With DFT-HSE06, we obtain for WAs₂Te₂ (P3m1, no. 156) a calculated minimum direct band gap of 1.38 eV. With DFT-HSE06, we obtain for LiBeH₃ (C2, no. 5) a calculated minimum direct band gap of 6.23 eV.